PET-MAD-S 1.6+D3(BJ) (machine-learned potential) gives In$_{4}$GeSb$_{2}$S (No. 121) a minimum optical phonon frequency ω$_{min}$ at the Γ point (imaginary modes negative) of 37.78 cm-1.
DFT-PBEsol predicts that Zn4SSe2Te (R3m) has a minimum optical phonon frequency ω$_{min}$ at the Γ point (imaginary modes negative) of 37.04 cm-1.